First-principles data

r2SCAN predicts that Ta substituting for Nb (4-fold site) in Nb3Ga2 (space group P4/mbm) (1 in 18) has a DOS within ~0.4 eV of EF of 0.387 states/eV per atom. PET-MAD-S 1.6 (machine-learned potential) gives ordered InAs0.75Sb0.25 (space group No. 215) an E_form of -0.3 eV per atom. r2SCAN predicts that the (100) facet of D022 VNi3 (8.7 Å film) has a work function of 4.8 eV. r2SCAN gives the (010) facet of MoPt2-type VNi2 (8.8 Å film) a DOS within ~0.2 eV of EF of 1.177 states/eV per atom. r2SCAN+D3(BJ) predicts that the (101) facet of beta-BaZn2As2 (3.9 Å film) has an ionization potential (IP) of 4.1 eV. LAK predicts that Ru substituting for Co in Co (space group Fm-3m) (3.7% Ru) has a DOS within ~0.4 eV of EF of 0.624 states/eV per atom, a spin polarization P close to the Fermi level of -61.36 %, a total magnetization of the cell of 50.82 μB and a largest on-site spin moment of 1.990 μB. r2SCAN gives the (001) facet of monoclinic silver(I) carbonate (4.9 Å film) a calculated band gap of 1.8 eV. In the lab, bulk Ag2CO3 (monoclinic, P21/m) shows a band gap of 2.5 eV. LDA predicts that the (110) facet of zinc-blende Si0.5Ge0.5 (space group No. 216) (7.9 Å film, hydrogen-capped) has a calculated lowest direct bandgap of 1.218 eV.